Calculated properties

Formula  Space group  Case  Theory  Remark  Result
gas-phase reaction CH2NH → HCN + H2  -  -  r2SCAN-D4//PBE0-D3(BJ)  not checked against measurements  reaction enthalpy at 298 K 58.5 kJ/mol
WCl₅ + AlH₃ → WHCl₄ + AlH₂Cl (gas-phase ligand exchange)  -  -  ωB97X-D3(BJ)  -  reaction entropy at 298 K and 1 bar 34.9 J/(mol K); zero-point contribution to the reaction enthalpy 7.4 kJ/mol
layered hexagonal (held flat) GaN with Mg on 25% of the cation sites and Nb on 12.5% of the cation sites  -  stress-free, one quasi-random Ga30Mg12Nb6N48 cell  r2SCAN+rVV10  -  effective coordination number of Ga 4.0; mean bond length of Ga 1.987 Å; effective coordination number of Nb 4.2; mean bond length of Nb 1.998 Å; effective coordination number of Mg 4.5; mean bond length of Mg 2.097 Å
isolated system of one neutral cobalt atom and one neutral barium atom  -  lowest-energy electronic solution found, head-on encounter, energy as ECM  scalar-relativistic CCSD(T)  not checked against measurements  distance of closest approach (at 3 eV) 1.734 Å; distance of closest approach (at 10 eV) 1.530 Å; distance of closest approach (at 30 eV) 1.323 Å; distance of closest approach (at 100 eV) 1.077 Å; distance of closest approach (at 300 eV) 0.862 Å; distance of closest approach (at 1000 eV) 0.630 Å
perovskite SrTiO3 with 1 Nb for Ti and 1 N for O in 4 formula units  -  lowest arrangement found, stress-free, space group P4, pseudocubic axes a ≤ b ≤ c, single domain at 0 K and fixed strain  DFT-LDA  the same calculation in r2SCAN+rVV10 missed its lab check; functionals disagree on whether it's polar; the cell is polar, so this may be a frozen ferroelectric's response; omits the quantum motion that keeps real SrTiO3 non-polar  mean static permittivity 196; static permittivity along a 265; static permittivity along b 265; static permittivity along c 56.7
beta-Ga2O3  C2/m  interstitial N, charge 0, spin 1/2, about C1 symmetry, nucleus: Ga with 1 N at 1.94 Å and 5 O at 1.95 to 2.15 Å, 1.94 Å from the atom with the most spin  PBEsol on HSE06 geometries  the isotropic part lacks core polarization  isotropic ⁶⁹Ga hyperfine coupling a -105 MHz; axial ⁶⁹Ga hyperfine coupling b (A∥ = a + 2b) 1.96 MHz
single tungsten atom on the (101̄0) face of ruthenium  -  -  transition-state theory on PBEsol  the same calculation in r2SCAN+rVV10 missed its lab check on barriers  rate per path of hopping in the easiest direction (25 °C) 69000 s⁻¹; rate per path of hopping in the easiest direction (100 °C) 2.4e+06 s⁻¹; rate per path of hopping in the easiest direction (250 °C) 1.3e+08 s⁻¹; rate per path of hopping in the easiest direction (400 °C) 1.2e+09 s⁻¹
short-circuited Ru(0001)/Pca2_1-Hf₀.₅Zr₀.₅O₂(111)/Ru(0001) heterostructure  -  6 cation planes thick, ordered alloy, hcp Ru strained to fit the film, abrupt single-domain model, polarization counted from cubic fluorite, with 1/2 O removed for each outermost cation at its top interface, at the bottom electrode  PBEsol with a finer k-mesh on r2SCAN+rVV10 geometries  the same calculation in r2SCAN+rVV10 missed its lab check; includes any change in the interface's bonding  change in the electron barrier on polarization switching (pointing away from the electrode minus toward it) -0.23 eV